LaCoGa (P21/c, no. 14) was studied in r2SCAN, where its elastic stiffness constant C11 equals 108 GPa, its elastic stiffness constant C12 equals 57.6 GPa, its elastic stiffness constant C13 equals 47.5 GPa, its elastic stiffness constant C22 equals 87.0 GPa, its elastic stiffness constant C23 equals 55.4 GPa and its elastic stiffness constant C33 equals 124 GPa.
Zr3FeZn2 (Cmmm, no. 65) was studied in r2SCAN, where its DOS at the Fermi level equals 0.56 per eV per atom.
TiS2Cl2 (C2/m, no. 12) was studied in r²SCAN+rVV10, where its hole effective mass along a direction 3° from [101] equals 1.2 m_0, its [10−1] hole mass equals 4.8 m_0 and its m_h* along b equals 20 m_0.
Within r²SCAN+rVV10, Cs2MgPu2Se6 (C2/m) is found to have an unsigned on-site spin magnetic moment (Pu, w/ SOC) of 3.97 μB and a net spin moment with SOC of 7.75 μB per formula unit.